DFT results

HSE06 predicts that In3P2O8 (I-43d) has a magnetic moment of 0.00 μB/atom. r²SCAN predicts that an isolated Y impurity in NbZr3C4 (R-3m) has a heat of solution of Y of -0.59 eV, a heat of solution of Y at saturation of 0.55 eV and a change of volume by one atom of Y of 8.4 Å³. r²SCAN predicts that Ni2SrGe2 (I4/mmm) has a shear modulus of 39 GPa and a Young's modulus of 99 GPa. HSE06 predicts that SmRbS2 (R-3m) (remark: 4f levels left out) has a calculated least direct gap of 3.72 eV and a calculated band gap with spin-orbit coupling of 3.08 eV. r²SCAN predicts that Zr3Th2Ge4 (Pnma) has a shear modulus of 70 GPa and a Young's modulus of 175 GPa. RPBE gives the (1 0 1) Ga4Pt2Na surface (Pnma) an adsorption energy of H by RPBE of 0.069 eV, an adsorption energy of CO by RPBE of -0.54 eV and an adsorption energy of H less that of CO by RPBE of 0.61 eV. r²SCAN+rVV10 gives monoclinic CaSi2O5 an elongation of the equilibrium shape of 1.06, a flatness of the equilibrium shape of 1.72, a share of the equilibrium shape on its main form of face of 36 %, a mean surface energy of the equilibrium shape of 1.17 J/m², a formation energy of a 5 nm particle of -3.086 eV per atom and a sphericity of the equilibrium shape of 0.875. r²SCAN gives Ti3TaC (C2/m) a shear modulus of 61 GPa and a Young's modulus of 164 GPa. r²SCAN+rVV10 gives Ta2Pd (Fmmm) (temperature: 1400, phases: crystal) a volume of the crystal at 1400 K, by ab initio dynamics of 17.18 Å³ per atom. HSE06 gives AgMg2InS4 (Cm) a calculated band gap of 1.70 eV. r²SCAN gives ZrScP2 (R-3m) a shear modulus of 77 GPa and a Young's modulus of 192 GPa. HSE06+TS (on r²SCAN+rVV10's structures) predicts that Ga2Mg2SeS4 (P-3m1) (scheme: MBD-FI, parts: layers) has an exfoliation energy in HSE06+TS of 22.2 meV/Å².